First-principles data

At the DFT-r2SCAN level, MgGa2GeN4 (Pc, no. 7) shows a density of 5.26 g/cm³, an energy above competing phases of 15 meV/atom and a cohesive energy of 4.48 eV/atom. According to r2SCAN+U, CuCoO2 (P63/mmc) has a density of 6.52 g/cm³ and an energy above competing phases of -16 meV/atom. According to rev-vdW-DF2, orthorhombic NaBF4 has a density of 2.53 g/cm³ and an energy above competing phases of -180 meV/atom. When it is measured, the density is 2.5 g/cm³ (ferruccite, given as specific gravity). According to DFT-r2SCAN, LiAlMo2N4 (P-3m1, no. 164) has a density of 6.36 g/cm³ and a cohesive energy of 5.37 eV/atom. At the DFT-r2SCAN level, VS (Pmmn, no. 59) shows a density of 4.33 g/cm³, an energy above competing phases of 110 meV/atom and a cohesive energy of 5.02 eV/atom. Experiment gives VS (phase not stated) a density of 4.89 g/cm³ (specific gravity). At the DFT-r2SCAN level, ZnSc8Hf3Zr4N16 (R-3m, no. 166) shows a density of 6.97 g/cm³, an energy above competing phases of 28 meV/atom, a cohesive energy of 6.75 eV/atom and a states at Fermi level of 0.18 per eV per atom. According to rev-vdW-DF2, LaC2 (Immm, no. 71) has a density of 5.59 g/cm³, an energy above competing phases of -37 meV/atom and a states at Fermi level of 0.35 per eV per atom. In the lab, LaC2 (α, tetragonal, I4/mmm) shows a density of 5.35 g/cm³ (X-ray). According to r2SCAN+rVV10, MgBe2Si2 (P-3m1) has a density of 2.16 g/cm³, an energy above competing phases of 278 meV/atom, a cohesive energy of 3.63 eV/atom and a states at Fermi level of 0.19 per eV per atom. According to DFT-r2SCAN, InGaVO4 (R3m, no. 160) has a density of 5.93 g/cm³, an energy above competing phases of 149 meV/atom, a cohesive energy of 5.03 eV/atom and a states at Fermi level of 0.09 per eV per atom. According to DFT-r2SCAN, Sc2ZrGeN (Cmcm, no. 63) has a density of 5.30 g/cm³, a cohesive energy of 5.79 eV/atom and a states at Fermi level of 0.621 per eV per atom. At the DFT-r2SCAN level, Li2CuVSe2S2 (Pmn21) shows a density of 3.47 g/cm³, an energy above competing phases of 87 meV/atom and a cohesive energy of 3.78 eV/atom. According to r2SCAN+U, ThNpO4 (P4/mmm, no. 123) has a density of 10.51 g/cm³ and an energy above competing phases of 13 meV/atom. At the DFT-r2SCAN level, BeSi2S (R3m, no. 160) shows a density of 2.27 g/cm³, an energy above competing phases of 269 meV/atom and a cohesive energy of 4.36 eV/atom. According to DFT-r2SCAN, NiAlSi (F-43m) has a density of 4.59 g/cm³, an energy above competing phases of -9 meV/atom, a cohesive energy of 4.83 eV/atom and a states at Fermi level of 0.33 per eV per atom. At the r2SCAN+rVV10 level, Ca3Ge2Cl12 (C2/m, no. 12) shows a density of 2.31 g/cm³, an energy above competing phases of 28 meV/atom and a cohesive energy of 3.76 eV/atom. According to DFT-r2SCAN, NaPb2LaSe4 (Imma, no. 74) has a density of 6.35 g/cm³, an energy above competing phases of 11 meV/atom and a cohesive energy of 3.93 eV/atom. At the DFT-r2SCAN level, Cs2YBiTe (Pbcm, no. 57) shows a density of 4.42 g/cm³, an energy above competing phases of 110 meV/atom and a cohesive energy of 3.09 eV/atom. According to r2SCAN+U, Ba3NiO4 (R-3, no. 148) has a density of 5.99 g/cm³ and an energy above competing phases of 30 meV/atom. At the DFT-HSE06 level, Ra4ZrTi2SnO12 (R-3m, no. 166) shows a density of 8.38 g/cm³ and an energy above competing phases of 25 meV/atom. According to DFT-r2SCAN, Li5B6C6 (P-31m, no. 162) has a density of 2.08 g/cm³, an energy above competing phases of 57 meV/atom, a cohesive energy of 5.68 eV/atom and a states at Fermi level of 0.21 per eV per atom. According to DFT-r2SCAN, HfW24O50 (P3, no. 143) has a density of 10.95 g/cm³, an energy above competing phases of 23 meV/atom and a cohesive energy of 6.68 eV/atom. At the r2SCAN+rVV10 level, Na2S5 (Pnma) shows a density of 2.18 g/cm³, an energy above competing phases of -2 meV/atom and a cohesive energy of 3.14 eV/atom. In the lab, it shows a density of 2.08 g/cm³. According to DFT-r2SCAN, BaAgSeF (P4/nmm, no. 129) has a density of 6.33 g/cm³, an energy above competing phases of -55 meV/atom and a cohesive energy of 4.36 eV/atom. At the DFT-r2SCAN level, Li2CaSi (Fm-3m, no. 225) shows a density of 1.93 g/cm³, an energy above competing phases of 16 meV/atom and a cohesive energy of 2.85 eV/atom.